Calculated properties

Cs2LiAgBr4 in P4mm
functional: DFT-PBEsol
elastic constant C44: 3.67 GPa
median optical transition energy E_med: 7.820 eV
ν_VRH: 0.361
orientationally averaged effective hole mass (harmonic average): 0.937 m0

CoAg2Al2 in I4mm, no. 107
functional: PET-OMat-S (machine-learned potential)
elastic constant C44: 57.56 GPa
ν_VRH: 0.356
polycrystalline longitudinal sound velocity: 4.591 km/s
transverse elastic wave velocity in the polycrystal: 2.171 km/s
θD from elastic constants: 294.7 K

IrCuO4 in I4_1md, no. 109
functional: MACE-MPA-0 (machine-learned potential)
elastic constant C44: 33.61 GPa
ν_VRH: 0.412
polycrystalline longitudinal sound velocity: 5.129 km/s
transverse elastic wave velocity in the polycrystal: 1.980 km/s
θD from elastic constants: 303.8 K

ZrTa2NbN4 in P-6m2, no. 187
functional: SevenNet-l3i5 (machine-learned potential)
elastic constant C44: 152.7 GPa
ν_VRH: 0.303
polycrystalline longitudinal sound velocity: 6.890 km/s
transverse elastic wave velocity in the polycrystal: 3.664 km/s
θD from elastic constants: 546.5 K

NaLi2WO3F3 in R3, no. 146
functional: PET-MAD-S 1.6 (machine-learned potential)
elastic constant C44: 30.97 GPa
largest normal-mode wavenumber at the simulation cell's Brillouin-zone center: 924.0 cm⁻¹
formation energy referenced to the R3 phases of Na3WO3F3 and Li3WO3F3: -1.999 meV per atom
ν_VRH: 0.252
polycrystalline longitudinal sound velocity: 4.600 km/s
transverse elastic wave velocity in the polycrystal: 2.649 km/s

CaPd3Au2 in R-3m, no. 166
functional: PET-OMat-S (machine-learned potential)
elastic constant C44: 31.38 GPa
ν_VRH: 0.364
polycrystalline longitudinal sound velocity: 3.614 km/s
transverse elastic wave velocity in the polycrystal: 1.669 km/s
θD from elastic constants: 214.8 K

W2Mo4C5Si in P3m1, no. 156
functional: PET-OMat-S (machine-learned potential)
elastic constant C44: 200.4 GPa
ν_VRH: 0.245

Mn2CoZn in P4mm, no. 99
functional: MACE-MPA-0 (machine-learned potential)
elastic constant C44: 112.3 GPa
ν_VRH: 0.258

In3GaAl2P3Sb2As in R3, no. 146
functional: PET-OMat-S (machine-learned potential)
elastic constant C44: 22.74 GPa
largest normal-mode wavenumber at the simulation cell's Brillouin-zone center: 325.2 cm⁻¹
formation energy referenced to the R3 phases of In4Al2P3Sb2As and Ga4Al2P3Sb2As: 36.64 meV per atom
ν_VRH: 0.286
empirical Vickers hardness estimate: 3.866 GPa
polycrystalline longitudinal sound velocity: 4.352 km/s

LaScGa2 in Fm-3m
functional: DFT-PBEsol
elastic constant C44: 63.51 GPa
ν_VRH: 0.260
polycrystalline longitudinal sound velocity: 4.482 km/s
transverse elastic wave velocity in the polycrystal: 2.552 km/s
θD from elastic constants: 301.6 K

Nb3Ru4Cu in I4/mmm, no. 139
functional: PET-MAD-S 1.6 (machine-learned potential)
elastic constant C44: 80.24 GPa
ν_VRH: 0.309
polycrystalline longitudinal sound velocity: 5.535 km/s
transverse elastic wave velocity in the polycrystal: 2.910 km/s
θD from elastic constants: 391.6 K

ordered CdS0.5Te0.5 in I-42d, no. 122
functional: DFT-r2SCAN
elastic constant C44: 23.25 GPa
ν_VRH: 0.357
polycrystalline longitudinal sound velocity: 3.632 km/s
transverse elastic wave velocity in the polycrystal: 1.711 km/s
θD from elastic constants: 184.5 K

YSc2InC in P4/mmm, no. 123
functional: PET-OMAD-S (machine-learned potential)
elastic constant C44: 66.67 GPa
ν_VRH: 0.178
polycrystalline longitudinal sound velocity: 6.132 km/s
transverse elastic wave velocity in the polycrystal: 3.839 km/s
θD from elastic constants: 464.7 K

Rb3TiCl6 in R-3, no. 148
functional: DFT-PBEsol
elastic constant C44: 4.12 GPa
largest normal-mode wavenumber at the simulation cell's Brillouin-zone center: 292.7 cm⁻¹
maximum local spin moment: 0.829 μ_B
ν_VRH: 0.385
polycrystalline longitudinal sound velocity: 2.790 km/s
transverse elastic wave velocity in the polycrystal: 1.208 km/s

LaCo2SiP in I4mm, no. 107
functional: MACE-MPA-0 (machine-learned potential)
elastic constant C44: 84.81 GPa
ν_VRH: 0.264
polycrystalline longitudinal sound velocity: 5.491 km/s
transverse elastic wave velocity in the polycrystal: 3.109 km/s
θD from elastic constants: 411.2 K

CsRb2Ag3As2 in R-3m
functional: PET-OMat-S (machine-learned potential)
elastic constant C44: 8.41 GPa
ν_VRH: 0.327
polycrystalline longitudinal sound velocity: 2.312 km/s
transverse elastic wave velocity in the polycrystal: 1.171 km/s
θD from elastic constants: 122.4 K